Calculated properties

SiO2 on Si0.5Ge0.5(001) pseudomorphic to Si, O vacancy (charge 0; 3.0 Å into the amorphous SiO2 from the interface; nearest its centre are Si at 1.3 Å, Si at 1.4 Å and O at 2.4 Å) in a stack
functional: PBEsol on HSE06 geometries
remark: atoms' shifts narrowly missed their lab check; one small model of the interface; the alloy is an ordered stand-in
defect-induced initial-state ΔEB(Si 2p) for one atom at a distance of 1.3 Å from the defect center: -0.02 eV
defect-induced initial-state ΔEB(Si 2p) for one atom at a distance of 1.4 Å from the defect center: 0.00 eV
defect-induced O 1s BE shift without final-state effects (mean of 4 atoms 2.4 Å from the defect center): 0.05 eV
defect-induced O 1s BE shift without final-state effects (mean of 2 atoms 2.6 Å from the defect center): -0.04 eV
defect-induced initial-state ΔEB(O 1s) for one atom at a distance of 3.2 Å from the defect center: 0.04 eV
defect-induced initial-state ΔEB(Si 2p) for one atom at a distance of 3.3 Å from the defect center: -0.02 eV

HfO2 on Si(110) with an interfacial SiO2 layer, O vacancy (charge 0; 1.0 Å into the amorphous SiO2 from the SiO2/HfO2 interface nearest the channel's upper face; nearest its centre are Si at 1.4 Å, Hf at 2.2 Å and O at 2.5 Å) in a stack
functional: PBEsol on HSE06 geometries
remark: atoms' shifts narrowly missed their lab check; one small model of the interface
defect-induced initial-state ΔEB(Si 2p) for one atom at a distance of 1.4 Å from the defect center: -0.62 eV
defect-induced initial-state ΔEB(Hf 4f) for one atom at a distance of 2.2 Å from the defect center: -0.10 eV
defect-induced chemical shift of the oxygen 1s binding energy (initial state, one atom, lower-valued of 2 environments at 2.5 Å from the defect centre): -0.28 eV
defect-induced chemical shift of the oxygen 1s binding energy (initial state, one atom, higher-valued of 2 environments at 2.5 Å from the defect centre): 0.16 eV
defect-induced initial-state ΔEB(Hf 4f) for one atom at a distance of 2.5 Å from the defect center: -0.10 eV
defect-induced chemical shift of the oxygen 1s binding energy (initial state, one atom, lower-valued of 2 environments at 2.6 Å from the defect centre): -0.34 eV

HfO2/SiO2 on strained Si0.75Ge0.25(001) with the in-plane lattice constant of Si, Si vacancy with added 2 H (charge 0; 2.5 Å into the Si0.75Ge0.25 from the Si0.75Ge0.25/SiO2 interface at the channel's upper face; nearest its centre are H at 0.9 Å, H at 0.9 Å and Si at 2.3 Å) in a stack
functional: PBEsol on HSE06 geometries
remark: atoms' shifts narrowly missed their lab check; one small model of the interface; the alloy is an ordered stand-in
defect-induced initial-state ΔEB(Si 2p) for one atom at a distance of 4.3 Å from the defect center: -0.09 eV
defect-induced initial-state ΔEB(Si 2p) for one atom at a distance of 4.4 Å from the defect center: -0.08 eV
defect-induced initial-state ΔEB(Si 2p) for one atom at a distance of 4.5 Å from the defect center: -0.10 eV

SiO2/4H-SiC(11-20) interface, Si vacancy (charge +2; 2.2 Å into the 4H-SiC from the interface; nearest its centre are C at 0.5 Å, C at 1.6 Å and C at 1.6 Å) in a stack
functional: PBEsol on HSE06 geometries
remark: atoms' shifts narrowly missed their lab check; one small model of the interface; includes a wider rearrangement of the stack; atoms move off their sites
defect-induced chemical shift of the silicon 2p binding energy (initial state, one atom, higher-valued of 2 environments at 3.2 Å from the defect centre): 2.24 eV
defect-induced initial-state ΔEB(C 1s) for one atom at a distance of 3.2 Å from the defect center: 0.96 eV

Si3N4 layer on the (001) surface of silicon, Si vacancy (charge -1; spin moment 1 μB; 9.3 Å into the Si from the interface; nearest its centre are Si at 0.9 Å, Si at 2.1 Å and Si at 2.2 Å) in a stack
functional: PBEsol on HSE06 geometries
remark: atoms' shifts narrowly missed their lab check; one small model of the interface
defect-induced Si 2p BE shift without final-state effects (mean of 2 atoms 3.6 Å from the defect center): -0.10 eV
defect-induced initial-state ΔEB(Si 2p) for one atom at a distance of 3.7 Å from the defect center: -0.14 eV
defect-induced initial-state ΔEB(Si 2p) for one atom at a distance of 3.8 Å from the defect center: -0.25 eV
defect-caused initial-state shift of the Si 2p binding energy averaged over the 4 atoms 3.9 Å from the defect's center that form the 3rd highest-valued of 3 sorts there: -0.35 eV
defect-induced Si 2p core-level binding energy shift (initial-state approximation, single atom at 3.9 Å from the defect centre, 2nd highest in value of 3 groups there): -0.26 eV
defect-induced ΔEB(Si 2p) (initial state, one atom 3.9 Å from the defect center, highest of 3 distinct values there): -0.17 eV

orthorhombic Hf0.5Zr0.5O2(100) film on an amorphous SiO2 substrate, O vacancy with added 2 H (charge +4; 0.7 Å into the amorphous SiO2 from the interface; nearest its centre are O at 1.1 Å, Si at 1.5 Å and O at 1.6 Å) in a stack
functional: PBEsol on HSE06 geometries
remark: atoms' shifts narrowly missed their lab check; one small model of the interface; the alloy is an ordered stand-in; the passivant doesn't stay bonded at the defect
defect-induced initial-state ΔEB(Si 2p) for one atom at a distance of 5.5 Å from the defect center: 0.74 eV

SiO2/Si3N4, N dangling bond (backed by two Si) with Se in place of the N (charge -2; 3.7 Å into the amorphous Si3N4 from the interface; nearest its centre are Se at 0.0 Å, Si at 2.4 Å and Si at 2.4 Å) in a stack
functional: PBEsol on HSE06 geometries
remark: atoms' shifts narrowly missed their lab check; one small model of the interface; atoms move off their sites
defect-induced chemical shift of the silicon 2p binding energy (initial state, one atom, higher-valued of 2 environments at 3.8 Å from the defect centre): -1.04 eV
defect-induced initial-state ΔEB(N 1s) for one atom at a distance of 3.8 Å from the defect center: -0.83 eV

m-phase HfO2(001) on an amorphous SiO2 layer, O vacancy (charge +2; 4.6 Å into the amorphous SiO2 from the interface; nearest its centre are Si at 1.7 Å, O at 1.9 Å and O at 2.1 Å) in a stack
functional: PBEsol on HSE06 geometries
remark: atoms' shifts narrowly missed their lab check; one small model of the interface
defect-induced initial-state ΔEB(Si 2p) for one atom at a distance of 1.7 Å from the defect center: 2.25 eV
defect-induced initial-state ΔEB(O 1s) for one atom at a distance of 1.9 Å from the defect center: 1.65 eV
defect-induced initial-state ΔEB(O 1s) for one atom at a distance of 2.1 Å from the defect center: 1.97 eV
defect-induced initial-state ΔEB(O 1s) for one atom at a distance of 2.2 Å from the defect center: 3.36 eV
defect-induced initial-state ΔEB(O 1s) for one atom at a distance of 2.4 Å from the defect center: 3.00 eV
defect-induced initial-state ΔEB(O 1s) for one atom at a distance of 2.5 Å from the defect center: 1.63 eV

Si3N4 on polar Al0.25Ga0.75N surfaces, Si dangling bond (backed by three N) (charge 0; spin moment 1 μB; 5.1 Å into the amorphous Si3N4 from the interface at the N face (000-1) of Al0.25Ga0.75N; nearest its centre are Si at 0.0 Å, N at 1.7 Å and N at 1.7 Å) in a stack
functional: PBEsol on HSE06 geometries
remark: atoms' shifts narrowly missed their lab check; one small model of the interface
defect-induced initial-state ΔEB(Si 2p) for one atom at a distance of 3.0 Å from the defect center: 0.03 eV
defect-induced N 1s BE shift without final-state effects (mean of 2 atoms 3.0 Å from the defect center): 0.02 eV
defect-induced Si 2p BE shift without final-state effects (mean of 2 atoms 3.1 Å from the defect center): -0.01 eV
defect-induced initial-state ΔEB(N 1s) for one atom at a distance of 3.4 Å from the defect center: 0.03 eV
defect-induced initial-state ΔEB(N 1s) for one atom at a distance of 3.5 Å from the defect center: -0.01 eV
defect-induced initial-state ΔEB(Si 2p) for one atom at a distance of 3.6 Å from the defect center: -0.01 eV

SiO2 on fully relaxed (001) Si0.75Ge0.25, Ge dangling bond (backed by three Si) (charge -1; 0.4 Å into the Si0.75Ge0.25 from the interface; nearest its centre are Ge at 0.0 Å, Si at 2.4 Å and Si at 2.4 Å) in a stack
functional: PBEsol on HSE06 geometries
remark: atoms' shifts narrowly missed their lab check; one small model of the interface; the alloy is an ordered stand-in
defect-induced initial-state ΔEB(Si 2p) for one atom at a distance of 4.0 Å from the defect center: -0.29 eV
defect-induced initial-state ΔEB(Si 2p) for one atom at a distance of 4.1 Å from the defect center: -0.37 eV
defect-induced initial-state ΔEB(O 1s) for one atom at a distance of 4.1 Å from the defect center: -0.29 eV

a-SiO2-coated a-InGaZnO4 (model structure 2), O vacancy with added H (charge +1; 5.7 Å into the amorphous SiO2 from the interface; nearest its centre are H at 0.1 Å, Si at 1.6 Å and Si at 1.6 Å) in a stack
functional: PBEsol on HSE06 geometries
remark: atoms' shifts narrowly missed their lab check; one small model of the interface
defect-induced chemical shift of the silicon 2p binding energy (initial state, one atom, lower-valued of 2 environments at 1.6 Å from the defect centre): 1.68 eV
defect-induced chemical shift of the silicon 2p binding energy (initial state, one atom, higher-valued of 2 environments at 1.6 Å from the defect centre): 1.75 eV
defect-induced initial-state ΔEB(O 1s) for one atom at a distance of 2.3 Å from the defect center: 1.52 eV
defect-induced initial-state ΔEB(O 1s) for one atom at a distance of 2.4 Å from the defect center: 1.52 eV
defect-induced initial-state ΔEB(O 1s) for one atom at a distance of 2.5 Å from the defect center: 1.34 eV
initial-state contribution to the defect-induced O 1s binding-energy shift ΔEB, averaged over 2 atoms 2.6 Å from the defect center (algebraically lower of 2 distinct shifts at that distance): 1.38 eV

Si3N4 on polar GaN surfaces, N vacancy (charge -1; 5.1 Å into the amorphous Si3N4 from the interface at the Ga face (0001) of GaN; nearest its centre are Si at 1.7 Å, Si at 2.0 Å and N at 2.7 Å) in a stack
functional: PBEsol on HSE06 geometries
remark: atoms' shifts narrowly missed their lab check; one small model of the interface; includes a wider rearrangement of the stack; atoms move off their sites; a lower structure may be missing
defect-induced initial-state ΔEB(Si 2p) for one atom at a distance of 3.0 Å from the defect center: -0.91 eV
defect-induced chemical shift of the nitrogen 1s binding energy (initial state, one atom, 3rd highest value among 3 environments at 3.1 Å from the defect centre): -0.80 eV
defect-induced N 1s core-level binding energy shift (initial-state approximation, single atom at 3.1 Å from the defect centre, 2nd highest in value of 3 groups there): -0.52 eV
defect-induced ΔEB(N 1s) (initial state, one atom 3.1 Å from the defect center, highest of 3 distinct values there): -0.41 eV
defect-induced initial-state ΔEB(Si 2p) for one atom at a distance of 3.1 Å from the defect center: -0.55 eV
defect-induced initial-state ΔEB(N 1s) for one atom at a distance of 3.2 Å from the defect center: -0.32 eV

amorphous SiO2/monolayer MoS2 stack, O vacancy (charge 0; 2.7 Å into the amorphous SiO2 from the interface; nearest its centre are Si at 1.4 Å, Si at 1.4 Å and O at 2.3 Å) in a stack
functional: PBEsol on HSE06+D3(BJ) geometries
remark: atoms' shifts narrowly missed their lab check; one small model of the interface
defect-induced chemical shift of the silicon 2p binding energy (initial state, one atom, lower-valued of 2 environments at 1.4 Å from the defect centre): -0.21 eV
defect-induced chemical shift of the silicon 2p binding energy (initial state, one atom, higher-valued of 2 environments at 1.4 Å from the defect centre): -0.07 eV
defect-induced chemical shift of the oxygen 1s binding energy (initial state, one atom, lower-valued of 2 environments at 2.3 Å from the defect centre): -0.01 eV
defect-induced chemical shift of the oxygen 1s binding energy (initial state, one atom, higher-valued of 2 environments at 2.3 Å from the defect centre): 0.11 eV
defect-induced initial-state ΔEB(O 1s) for one atom at a distance of 2.4 Å from the defect center: 0.14 eV
defect-induced O 1s BE shift without final-state effects (mean of 2 atoms 2.7 Å from the defect center): -0.07 eV

HfO2 layer on the (001) surface of silicon, Si dangling bond (backed by three Si) with added OH (charge 0; 0.5 Å into the amorphous HfO2 from the interface; nearest its centre are O at 0.5 Å, H at 1.0 Å and Si at 1.3 Å) in a stack
functional: PBEsol on HSE06 geometries
remark: atoms' shifts narrowly missed their lab check; one small model of the interface
defect-induced initial-state ΔEB(Si 2p) for one atom at a distance of 1.3 Å from the defect center: 0.41 eV
defect-induced initial-state ΔEB(O 1s) for one atom at a distance of 2.5 Å from the defect center: 0.21 eV
defect-induced initial-state ΔEB(Si 2p) for one atom at a distance of 2.9 Å from the defect center: -0.12 eV
defect-induced initial-state ΔEB(Si 2p) for one atom at a distance of 3.0 Å from the defect center: -0.08 eV
defect-induced initial-state ΔEB(Si 2p) for one atom at a distance of 3.1 Å from the defect center: -0.15 eV
defect-induced initial-state ΔEB(Hf 4f) for one atom at a distance of 3.2 Å from the defect center: 0.19 eV

SiO2 on polar GaN surfaces, O vacancy (charge +2; 4.1 Å into the amorphous SiO2 from the interface at the N face (000-1) of GaN; nearest its centre are Si at 2.0 Å, Si at 2.1 Å and O at 2.3 Å) in a stack
functional: PBEsol on HSE06 geometries
remark: atoms' shifts narrowly missed their lab check; one small model of the interface
defect-induced initial-state ΔEB(Si 2p) for one atom at a distance of 2.0 Å from the defect center: 2.86 eV
defect-induced initial-state ΔEB(Si 2p) for one atom at a distance of 2.1 Å from the defect center: 3.21 eV
defect-induced initial-state ΔEB(O 1s) for one atom at a distance of 2.3 Å from the defect center: 3.06 eV
defect-induced O 1s BE shift without final-state effects (mean of 2 atoms 2.4 Å from the defect center): 2.79 eV
defect-induced initial-state ΔEB(O 1s) for one atom at a distance of 2.6 Å from the defect center: 2.81 eV
defect-induced chemical shift of the oxygen 1s binding energy (initial state, one atom, lower-valued of 2 environments at 2.7 Å from the defect centre): 1.05 eV

SiO2/Si(001) stack (structure 3), Si vacancy with added 3 H (charge 0; spin moment 1 μB; 3.3 Å into the Si from the interface; nearest its centre are H at 1.1 Å, H at 1.2 Å and H at 1.2 Å) in a stack
functional: PBEsol on HSE06 geometries
remark: atoms' shifts narrowly missed their lab check; one small model of the interface
defect-induced initial-state ΔEB(Si 2p) for one atom at a distance of 2.5 Å from the defect center: -0.27 eV
defect-induced chemical shift of the silicon 2p binding energy (initial state, one atom, lower-valued of 2 environments at 2.6 Å from the defect centre): -0.28 eV
defect-induced chemical shift of the silicon 2p binding energy (initial state, one atom, higher-valued of 2 environments at 2.6 Å from the defect centre): 0.07 eV
defect-induced initial-state ΔEB(Si 2p) for one atom at a distance of 2.7 Å from the defect center: -0.34 eV
defect-induced initial-state ΔEB(Si 2p) for one atom at a distance of 3.6 Å from the defect center: 0.01 eV
defect-induced initial-state ΔEB(Si 2p) for one atom at a distance of 3.8 Å from the defect center: 0.04 eV